non-crystalline In–Ga–Zn oxide with [In]:[Ga]:[Zn] = 3:2:1, O atom (bonded to 2 In and 2 Ga; 3.95 Å from the defect) at an O vacancy holding two H (charge +2; as one H on metal and a hydroxyl; the missing O was bonded to 2 In and 1 Ga; nearest metals In at 2.0 Å, In at 2.1 Å, Ga at 2.8 Å, Ga at 3.0 Å and Ga at 3.4 Å) by DFT (r2SCAN) (remark: such values missed their lab check; a learned potential made the glass) => quadrupole coupling C_Q of ¹⁷O -2.14 MHz, field-gradient asymmetry η 0.74
non-crystalline In–Ga–Zn oxide with [In]:[Ga]:[Zn] = 2:3:1, O atom (bonded to 1 In and 2 Zn at 1.86 to 2.06 Å), melt-quench model no. 3, without defects by DFT (r2SCAN) (remark: such values missed their lab check; a learned potential made the glass) => quadrupole coupling C_Q of ¹⁷O 4.60 MHz, field-gradient asymmetry η 0.85
a-In-Ga-O (cation ratio In:Ga = 1:2), O atom (bonded to 1 In and 2 Ga at 1.86 to 2.15 Å), melt-quench model no. 5, without defects by DFT (r2SCAN) (remark: such values missed their lab check; a learned potential made the glass; the sign means little, as η is near 1) => quadrupole coupling C_Q of ¹⁷O 4.88 MHz, field-gradient asymmetry η 0.90
a-In-Zn-O (cation ratio In:Zn = 1:1), O atom (bonded to 2 In and 2 Zn; to 2 In and 1 Zn without the defect; 2.70 Å from the defect) at an O vacancy with one H 2.2 Å away (charge -1; as H on metal; the missing O was bonded to 2 In and 1 Zn; the metals nearest to the vacant site are Zn at 1.7 Å, In at 1.7 Å, In at 1.9 Å, Zn at 3.1 Å and Zn at 3.5 Å) by DFT (r2SCAN) (remark: such values missed their lab check; a learned potential made the glass; it may ionize in a larger cell; metals trap two of the electrons, and in HSE06 such forms are almost never as stable as charge +1) => quadrupole coupling C_Q of ¹⁷O -3.04 MHz, field-gradient asymmetry η 0.79
a-In-Ga-O (cation ratio In:Ga = 1:1), O atom (neighbours Ga at 1.92 Å (which has 6 O), In at 2.03 Å (4 O), In at 2.20 Å (6 O); 3.03 Å from the defect) at an O vacancy (charge 0; the missing O was bonded to 1 In and 2 Ga; nearest metals In at 1.3 Å, Ga at 1.6 Å, In at 3.5 Å, Ga at 3.5 Å and Ga at 3.5 Å) by LAK on r2SCAN geometries (remark: such values missed their lab check; a learned potential made the glass; includes a lasting rearrangement of the glass) => quadrupole coupling C_Q of ¹⁷O 5.69 MHz, field-gradient asymmetry η 0.83
non-crystalline In–Ga–Zn oxide with [In]:[Ga]:[Zn] = 3:1:1, O atom (bonded to 1 In, 1 Ga and 2 Zn; to 1 In, 1 Ga and 1 Zn without the defect; 3.51 Å from the defect) at an O vacancy (charge +2; the missing O was bonded to 4 In; nearest metals In at 2.2 Å, In at 2.4 Å, In at 2.5 Å, In at 2.8 Å and Zn at 3.3 Å) by DFT (r2SCAN) (remark: such values missed their lab check; a learned potential made the glass; includes a lasting rearrangement of the glass) => quadrupole coupling C_Q of ¹⁷O 3.78 MHz, field-gradient asymmetry η 0.89
amorphous In-Zn oxide (In:Zn = 2:1), O atom (bonded to 3 In and 1 Zn; 3.96 Å from the defect) at an O vacancy (charge +2; the missing O was bonded to 3 In and 1 Zn; nearest metals In at 2.3 Å, In at 2.5 Å, In at 2.6 Å, In at 2.8 Å and Zn at 2.9 Å) by LAK on r2SCAN geometries (remark: such values missed their lab check; a learned potential made the glass; includes a lasting rearrangement of the glass) => quadrupole coupling C_Q of ¹⁷O 2.94 MHz
a-In-Zn-O (cation ratio In:Zn = 1:2), O atom (bonded to 2 In and 2 Zn; 3.43 Å from the defect) at interstitial H (charge +1; as a hydroxyl; nearest metals Zn at 2.3 Å, In at 2.5 Å, In at 2.6 Å, In at 2.8 Å and In at 2.9 Å) by DFT (r2SCAN) (remark: such values missed their lab check; a learned potential made the glass) => quadrupole coupling C_Q of ¹⁷O -2.18 MHz, field-gradient asymmetry η 0.84
amorphous Ga<sub>2</sub>O<sub>3</sub>, O atom (bonded to 3 Ga at 1.88 to 2.01 Å), melt-quench model no. 7, without defects by HSE06 on r2SCAN geometries (remark: such values missed their lab check; a learned potential made the glass) => quadrupole coupling C_Q of ¹⁷O 4.99 MHz
a-In-Zn-O (cation ratio In:Zn = 1:5), O atom (bonded to 4 Zn; 3.29 Å from the defect) at an O vacancy (charge +2; the missing O was bonded to 1 In and 2 Zn; nearest metals In at 2.1 Å, Zn at 2.3 Å, Zn at 2.4 Å, Zn at 3.1 Å and Zn at 3.1 Å) by DFT (r2SCAN) (remark: such values missed their lab check; a learned potential made the glass) => quadrupole coupling C_Q of ¹⁷O 4.11 MHz, field-gradient asymmetry η 0.59
a-In-Ga-O (cation ratio In:Ga = 2:1), O atom (bonded to 3 In and 1 Ga at 2.00 to 2.29 Å), melt-quench model no. 6, without defects by HSE06 on r2SCAN geometries (remark: such values missed their lab check; a learned potential made the glass) => quadrupole coupling C_Q of ¹⁷O 1.07 MHz
a-In-Ga-O (cation ratio In:Ga = 3:1), O atom (bonded to 4 In; 3.01 Å from the defect) at an O vacancy holding one H (charge -1; as H on metal; the missing O was bonded to 4 In; nearest metals In at 1.7 Å, In at 2.3 Å, In at 2.4 Å, In at 2.7 Å and In at 3.2 Å) by LAK on r2SCAN geometries (remark: such values missed their lab check; a learned potential made the glass; it may ionize in a larger cell; metals trap two of the electrons, and in HSE06 such forms are almost never as stable as charge +1) => quadrupole coupling C_Q of ¹⁷O 1.94 MHz
a-In-Zn-O (cation ratio In:Zn = 5:1), O atom (bonded to 3 In and 1 Zn; 3.66 Å from the defect) at an O vacancy (charge +2; the missing O was bonded to 2 In and 2 Zn; nearest metals Zn at 2.3 Å, In at 2.4 Å, In at 2.4 Å, Zn at 2.7 Å and In at 3.8 Å) by HSE06 on r2SCAN geometries (remark: such values missed their lab check; a learned potential made the glass) => quadrupole coupling C_Q of ¹⁷O 1.47 MHz
a-In-Ga-O (cation ratio In:Ga = 1:5), O atom (bonded to 4 Ga; to 3 Ga without the defect; 3.55 Å from the defect) at interstitial H (charge -1; as a hydroxyl; nearest metals Ga at 2.4 Å, Ga at 2.6 Å, Ga at 2.7 Å, Ga at 2.7 Å and Ga at 2.8 Å) by DFT (r2SCAN) (remark: such values missed their lab check; a learned potential made the glass; metals trap two of the electrons, and in HSE06 such forms are almost never as stable as charge +1) => quadrupole coupling C_Q of ¹⁷O -2.66 MHz, field-gradient asymmetry η 0.81
non-crystalline In–Ga–Zn oxide with [In]:[Ga]:[Zn] = 5:1:3, O atom (bonded to 1 In, 1 Ga and 2 Zn; 3.17 Å from the defect) at an O vacancy (charge 0; the missing O was bonded to 2 In and 2 Zn; nearest metals Zn at 1.6 Å, Zn at 1.7 Å, In at 2.0 Å, In at 2.3 Å and Ga at 3.3 Å) by HSE06 on r2SCAN geometries (remark: such values missed their lab check; a learned potential made the glass; the structure isn't a minimum in HSE06) => quadrupole coupling C_Q of ¹⁷O -2.11 MHz
a-Ga-Zn-O (cation ratio Ga:Zn = 1:2), O atom (bonded to 1 Ga and 3 Zn; 3.34 Å from the defect) at an O vacancy holding two H (charge 0; as two H on metals; the missing O was bonded to 4 Zn; nearest metals Zn at 1.6 Å, Zn at 1.8 Å, Zn at 2.3 Å, Zn at 2.6 Å and Zn at 3.4 Å) by LAK on r2SCAN geometries (remark: such values missed their lab check; a learned potential made the glass) => quadrupole coupling C_Q of ¹⁷O -2.75 MHz
InGaZnO<sub>4</sub> (amorphous, low density, 5.24 g/cm³), O atom (bonded to 1 In, 1 Ga and 1 Zn; 2.80 Å from the defect) at an O vacancy holding one H (charge -1; as H on metal; the missing O was bonded to 1 In, 1 Ga and 1 Zn; nearest metals Ga at 1.5 Å, Zn at 1.7 Å, In at 2.3 Å, Zn at 3.0 Å and Zn at 3.3 Å) by HSE06 on r2SCAN geometries (remark: such values missed their lab check; a learned potential made the glass; it may ionize in a larger cell; metals trap two of the electrons, and in HSE06 such forms are almost never as stable as charge +1) => quadrupole coupling C_Q of ¹⁷O -2.91 MHz
amorphous In2O3, O atom (bonded to 4 In; 2.49 Å from the defect) at interstitial H (charge -1; as a hydroxyl; nearest metals In at 2.5 Å, In at 2.6 Å, In at 2.7 Å, In at 2.9 Å and In at 3.0 Å) by DFT (r2SCAN) (remark: such values missed their lab check; a learned potential made the glass; it may ionize in a larger cell; metals trap two of the electrons, and in HSE06 such forms are almost never as stable as charge +1) => quadrupole coupling C_Q of ¹⁷O 2.42 MHz, field-gradient asymmetry η 0.48
a-Ga-Zn-O (cation ratio Ga:Zn = 1:5), O atom (bonded to 2 Ga and 2 Zn at 1.85 to 2.35 Å), melt-quench model no. 4, without defects by DFT (r2SCAN) (remark: such values missed their lab check; a learned potential made the glass; the sign means little, as η is near 1) => quadrupole coupling C_Q of ¹⁷O -4.05 MHz, field-gradient asymmetry η 0.98
amorphous In-Ga-Zn oxide (In:Ga:Zn = 2:2:1), O atom (bonded to 2 In and 1 Ga; 2.66 Å from the defect) at interstitial H (charge -1; as a hydroxyl; nearest metals In at 2.6 Å, Ga at 2.7 Å, In at 2.8 Å, Ga at 2.8 Å and In at 2.8 Å) by HSE06 on r2SCAN geometries (remark: such values missed their lab check; a learned potential made the glass; metals trap two of the electrons, and in HSE06 such forms are almost never as stable as charge +1; includes a lasting rearrangement of the glass) => quadrupole coupling C_Q of ¹⁷O -4.14 MHz
non-crystalline In–Ga–Zn oxide with [In]:[Ga]:[Zn] = 4:1:1, O atom (bonded to 3 In; 3.67 Å from the defect) at interstitial H (charge -1; as H on metal; nearest metals Zn at 1.6 Å, In at 2.4 Å, Ga at 2.9 Å, In at 3.0 Å and In at 3.0 Å) by LAK on r2SCAN geometries (remark: such values missed their lab check; a learned potential made the glass; usually not the lowest form at this charge) => quadrupole coupling C_Q of ¹⁷O 4.52 MHz
a-Ga-Zn-O (cation ratio Ga:Zn = 5:1), O atom (bonded to 2 Ga and 1 Zn; 3.05 Å from the defect) at an O vacancy (charge +2; the missing O was bonded to 2 Ga and 1 Zn; nearest metals Ga at 2.0 Å, Ga at 2.1 Å, Zn at 2.5 Å, Ga at 3.6 Å and Zn at 3.7 Å) by DFT (r2SCAN) (remark: such values missed their lab check; a learned potential made the glass) => quadrupole coupling C_Q of ¹⁷O 5.47 MHz, field-gradient asymmetry η 0.63
amorphous Ga-Zn oxide (Ga:Zn = 1:1), O atom (bonded to 2 Ga and 1 Zn; 3.37 Å from the defect) at an O vacancy (charge +2; the missing O was bonded to 4 Zn; nearest metals Zn at 1.8 Å, Zn at 2.1 Å, Zn at 2.4 Å, Zn at 2.5 Å and Ga at 3.0 Å) by DFT (r2SCAN) (remark: such values missed their lab check; a learned potential made the glass) => quadrupole coupling C_Q of ¹⁷O -4.81 MHz, field-gradient asymmetry η 0.81
a-Ga-Zn-O (cation ratio Ga:Zn = 2:1), O atom (bonded to 2 Ga and 1 Zn; 3.38 Å from the defect) at interstitial H (charge -1; as a hydroxyl; nearest metals Zn at 2.3 Å, Ga at 2.4 Å, Ga at 2.5 Å, Ga at 2.7 Å and Ga at 2.8 Å) by DFT (r2SCAN) (remark: such values missed their lab check; a learned potential made the glass; metals trap two of the electrons; includes a lasting rearrangement of the glass) => quadrupole coupling C_Q of ¹⁷O 5.11 MHz, field-gradient asymmetry η 0.71
non-crystalline In–Ga–Zn oxide with [In]:[Ga]:[Zn] = 1:4:1, O atom (bonded to 3 In; 2.89 Å from the defect) at interstitial H (charge -1; as H on metal; nearest metals Ga at 1.7 Å, Zn at 1.9 Å, Zn at 2.6 Å, Ga at 3.1 Å and Ga at 3.3 Å) by LAK on r2SCAN geometries (remark: such values missed their lab check; a learned potential made the glass; usually not the lowest form at this charge) => quadrupole coupling C_Q of ¹⁷O 3.60 MHz
non-crystalline In–Ga–Zn oxide with [In]:[Ga]:[Zn] = 10:1:1, O atom (bonded to 4 In at 2.07 to 2.28 Å), melt-quench model no. 7, without defects by DFT (r2SCAN) (remark: such values missed their lab check; a learned potential made the glass) => quadrupole coupling C_Q of ¹⁷O -2.37 MHz, field-gradient asymmetry η 0.19